Calculated properties

GGA-PBEsol run on layered hexagonal (held flat) AlN with Zn on 8.33% of the cation sites and Si on 8.33% of the cation sites, clamped to the wurtzite phase's (0001) plane at -2% biaxial strain, one quasi-random Al40Zn4Si4N48 cell (remark: not checked against measurements) finished: energy relative to the wurtzite film = 569.4 meV per formula unit
HSE06 hybrid DFT run on indium gallium zinc oxide (P2/m, #10), Ir-for-Ga substitution, Ga and Zn ordered in rows, charge +1, spin 1/2, about Cs symmetry, nucleus: Ga with 5 O at 1.85 to 2.20 Å, 3.43 Å from the atom with the most spin, mean of 2 alike (remark: the isotropic part lacks core polarization) finished: principal ⁶⁹Ga hyperfine value (smallest in size) = 87.0 MHz, principal ⁶⁹Ga hyperfine value (middle in size) = 87.8 MHz, principal ⁶⁹Ga hyperfine value (largest in size) = 106 MHz
r2SCAN+rVV10 run on H-covered GaP(001)-2×2, reaction CH3(g) + H* → CH4(g) (abstraction by a radical) at a surface P atom, 1 H/dimer, cell area 1.18 nm² (remark: not checked against measurements) finished: adsorption energy before reaction (negative if bound) = -0.12 eV, reaction energy (from the separated reactants to the separated products) = -1.27 eV, reaction energy (from the separated reactants to the adsorbed products, before desorption) = -1.43 eV, desorption energy of the gaseous product = 0.16 eV
scalar-relativistic PBE0 run on an isolated pair of neutral S and Kr atoms, lowest electronic state found, relative to the separate atoms (remark: not checked against measurements) finished: interaction energy (0.2 Å apart) = 10709.8 eV, interaction energy (0.25 Å apart) = 6578.6 eV, interaction energy (0.3 Å apart) = 4276.3 eV, interaction energy (0.35 Å apart) = 2935.1 eV, interaction energy (0.4 Å apart) = 2111.9 eV, interaction energy (0.45 Å apart) = 1563.6 eV
r2SCAN+rVV10//rev-vdW-DF2 run on atomic Co adsorbed on Co/Si-terminated CoSi(100) precovered with 8.5 SiCl per nm², 1.17 nm² cell (remark: the same calculation in rev-vdW-DF2 missed its lab check on clean surfaces; the layer rearranges into a higher form than its reference, and a lower one may exist; the energy of spin polarization is rev-vdW-DF2's; the search may have missed a lower arrangement of the layer; the slab's lower magnetic state isn't used) finished: change in adsorption energy from the clean surface (positive if weaker) = -2.11 eV
GGA-PBEsol run on SrO (rock salt), stress-free, space group Fm-3m, pseudocubic axes a ≤ b ≤ c, single domain at 0 K and fixed strain (remark: not checked against measurements) finished: permittivity between fields of ±1 MV/cm (along c) = 19.6, polarization induced by 1 MV/cm (along c) = 1.65 μC/cm², energy density stored at 1 MV/cm (along c) = 0.82 J/cm³
ωB97M-V/SMD//B3LYP-D4 with 12 explicit outer waters run on substitution of NH3 for H2O in aqueous [TiO(H2O)5]²⁺ to form [TiO(NH3)(H2O)4]²⁺ (remark: not checked against measurements, and ωB97M-V/SMD's mean absolute error on binding constants is 1.8 log units) finished: log10 of the equilibrium constant at 25 °C = 7.0, standard Gibbs energy of reaction at 25 °C = -40.2 kJ/mol
r2SCAN meta-GGA run on H_i near the SiO2/4H-SiC(1-100) interface, 2.9 Å into the 4H-SiC from interface 1, bonded to 1 C + 1 Si at charge +1, bonded to 3 Si at charge -1 (remark: one site in one model; shallow levels aren't counted; its depth differs with its charge) finished: stable charge with the Fermi level at the VBM of 4H-SiC = 1 e, stable charge with the Fermi level at the CBM of 4H-SiC = -1 e
optB88-vdW//rev-vdW-DF2 run on C6H6 on the Si-terminated (110) surface of Mo5Si3 (remark: the same calculation in rev-vdW-DF2 missed its lab check) finished: adsorption energy (negative if bound) = -0.42 eV, formation energy (against CH4(g) and H2(g)) = 5.86 eV
rev-vdW-DF2 run on TS geometry for migration of atomic carbon into the CoSi2(111) surface terminated by Si, 2.0 × 10¹⁴ C atoms/cm², between the preferred adsorption site and the preferred site up to 2.58 Å below the surface finished: height of C above the clean surface's top atoms = 0.09 Å, distance from C to the nearest Si = 1.82 Å, distance from C to the nearest Co = 1.88 Å, Bader charge of C = -1.77 e
LAK on r2SCAN geometries run on amorphous 1:2:1 indium-gallium-zinc oxide, O atom (bonded to 1 In, 2 Ga and 1 Zn; 2.81 Å from the defect) at interstitial H (charge -1; as H on metal; nearest metals Zn at 1.6 Å, In at 1.9 Å, Ga at 2.8 Å, In at 2.9 Å and In at 2.9 Å) (remark: such values missed their lab check; a learned potential made the glass; usually not the lowest form at this charge; the sign means little, as η is near 1) finished: quadrupole coupling C_Q of ¹⁷O = -2.26 MHz
scalar-relativistic MP2 run on an isolated pair of neutral Al and W atoms, lowest electronic state found, head-on collision, by centre-of-mass energy (remark: not checked against measurements) finished: distance of closest approach (at 300 eV) = 0.784 Å
B3LYP-D4/C-PCM with no outer waters run on [Co(C2H8N2)(H2O)4]3+ cation in aqueous media, octahedral, singlet, ligand bound by 2 amine N; ligand, in any protonation state: ethylenediamine finished: highest harmonic wavenumber = 3785 cm-1
HISS run on α-quartz silicon dioxide (P3_221, #154), As-for-Si substitution complexed with an O vacancy, total magnetic moment 1 μB for q = 0 and 0 μB for q = -1 finished: mass-weighted displacement ΔQ between the charge states (0/-1) = 4.96 amu^½ Å, largest displacement of an atom between the charge states (0/-1) = 0.45 Å
PBEsol on r2SCAN geometries run on ruthenium metal (Fm-3m, #225), shear displacement of 1/6[11-2] across the (111) slip plane (remark: not checked against measurements) finished: unstable stacking fault energy (relaxed only along the normal) = 596 mJ/m², fault energy after the whole slip (relaxed only along the normal) = -585 mJ/m²
HSE06+rVV10 on r2SCAN+rVV10 geometries run on one Ir atom on free-standing monolayer h-BN with a four-atom hole (one B and its three neighbours), where it lands, in a periodic sheet of 68 atoms finished: highest filled level relative to the vacuum (on the atom's side) = -5.71 eV, lowest empty level relative to the vacuum (on the atom's side) = -3.54 eV